Relaxed structures from a DFT study of the reaction Ru(EtCp)2* → Ru(cyclo[C(CHCH3)CHCHCHCH])(EtCp)* + H* on Al-terminated RuAl(100) precovered with 1.2 (EtCp) per nm²

They can include metastable forms and reference structures, such as a clean host or a free molecule. Learned potentials proposed many of the starting structures, and made any amorphous part.

A slab (Al72C14H18Ru54), relaxed in rev-vdW-DF2 with the first 72 atoms held:
158
Lattice="12.6974 0 0 0 12.6974 0 0 0 30" pbc="T T F"
Al 0 0 6
Al 4.233 0 6
Al 8.465 0 6
Al 2.116 2.116 6
Al 6.349 2.116 6
Al 10.581 2.116 6
Al 0 4.233 6
Al 4.233 4.233 6
Al 8.465 4.233 6
Al 2.116 6.349 6
Al 6.349 6.349 6
Al 10.581 6.349 6
Al 0 8.465 6
Al 4.233 8.465 6
Al 8.465 8.465 6
Al 2.116 10.581 6
Al 6.349 10.581 6
Al 10.581 10.581 6
Ru 2.116 0 7.496
Ru 6.349 0 7.496
Ru 10.581 0 7.496
Ru 0 2.116 7.496
Ru 4.233 2.116 7.496
Ru 8.465 2.116 7.496
Ru 2.116 4.233 7.496
Ru 6.349 4.233 7.496
Ru 10.581 4.233 7.496
Ru 0 6.349 7.496
Ru 4.233 6.349 7.496
Ru 8.465 6.349 7.496
Ru 2.116 8.465 7.496
Ru 6.349 8.465 7.496
Ru 10.581 8.465 7.496
Ru 0 10.581 7.496
Ru 4.233 10.581 7.496
Ru 8.465 10.581 7.496
Al 0 0 8.993
Al 4.233 0 8.993
Al 8.465 0 8.993
Al 2.116 2.116 8.993
Al 6.349 2.116 8.993
Al 10.581 2.116 8.993
Al 0 4.233 8.993
Al 4.233 4.233 8.993
Al 8.465 4.233 8.993
Al 2.116 6.349 8.993
Al 6.349 6.349 8.993
Al 10.581 6.349 8.993
Al 0 8.465 8.993
Al 4.233 8.465 8.993
Al 8.465 8.465 8.993
Al 2.116 10.581 8.993
Al 6.349 10.581 8.993
Al 10.581 10.581 8.993
Ru 2.116 0 10.489
Ru 6.349 0 10.489
Ru 10.581 0 10.489
Ru 0 2.116 10.489
Ru 4.233 2.116 10.489
Ru 8.465 2.116 10.489
Ru 2.116 4.233 10.489
Ru 6.349 4.233 10.489
Ru 10.581 4.233 10.489
Ru 0 6.349 10.489
Ru 4.233 6.349 10.489
Ru 8.465 6.349 10.489
Ru 2.116 8.465 10.489
Ru 6.349 8.465 10.489
Ru 10.581 8.465 10.489
Ru 0 10.581 10.489
Ru 4.233 10.581 10.489
Ru 8.465 10.581 10.489
Al 12.69 0.023 11.965
Al 2.109 2.121 11.965
Al 6.345 2.119 11.956
Al 10.584 2.092 11.972
Al 0.028 4.232 11.975
Al 4.236 4.232 11.966
Al 8.447 4.234 11.96
Al 2.106 6.345 11.966
Al 6.348 6.346 11.957
Al 10.589 6.371 11.965
Al 12.694 8.44 11.972
Al 4.236 8.468 11.957
Al 8.472 8.47 11.965
Al 2.134 10.583 11.96
Al 6.345 10.581 11.966
Al 10.553 10.581 11.975
Al 4.233 12.694 11.957
Al 8.475 12.694 11.966
Ru 10.585 4.24 13.405
Ru 12.694 10.589 13.405
Ru 6.345 0.001 13.523
Ru 4.234 2.117 13.525
Ru 8.479 2.146 13.496
Ru 12.669 2.097 13.54
Ru 4.236 6.349 13.522
Ru 8.487 6.326 13.498
Ru 10.61 8.445 13.539
Ru 2.102 8.495 13.496
Ru 6.347 8.465 13.525
Ru 2.094 12.674 13.498
Ru 10.609 0.008 13.56
Ru 2.106 4.232 13.552
Ru 6.38 4.233 13.556
Ru 12.669 6.356 13.56
Ru 4.201 10.582 13.556
Ru 8.475 10.581 13.552
Al 4.199 0.004 14.769
Al 8.485 0.036 14.752
Al 2.087 2.084 14.757
Al 6.38 2.114 14.773
Al 4.241 4.233 14.773
Al 2.096 6.385 14.752
Al 6.382 6.352 14.769
Al 8.494 8.433 14.757
Al 4.2 8.463 14.773
Al 6.34 10.582 14.773
Al 12.641 4.212 14.864
Al 10.637 10.56 14.864
Al 10.559 2.183 14.964
Al 8.534 4.241 14.991
Al 10.57 6.295 14.987
Al 0.022 8.531 14.965
Al 2.046 10.59 14.992
Al 0.011 12.644 14.986
C 9.438 4.266 16.832
C 1.14 10.615 16.832
C 10.396 3.036 16.875
C 10.382 5.499 16.942
C 0.181 9.385 16.874
C 0.197 11.849 16.942
H 10.208 0.227 17.1
H 0.37 6.575 17.109
C 11.717 3.593 17.242
C 11.556 9.944 17.238
C 11.582 11.32 17.35
C 11.694 4.969 17.352
H 12.568 2.971 17.533
H 1.82 4.534 17.549
H 10.704 9.324 17.529
H 8.757 10.887 17.549
H 10.061 2.248 17.567
H 10.011 6.322 17.576
H 0.513 8.598 17.569
H 0.569 12.672 17.576
H 8.725 4.238 17.676
H 1.852 10.586 17.677
C 0.097 5.834 17.885
C 10.481 12.187 17.88
C 1.349 5.105 18.367
C 9.229 11.46 18.364
H 10.907 0.098 18.7
H 2.093 5.822 18.743
H 12.368 6.439 18.708
H 8.485 12.179 18.738
H 1.117 4.401 19.18
H 9.461 10.758 19.179
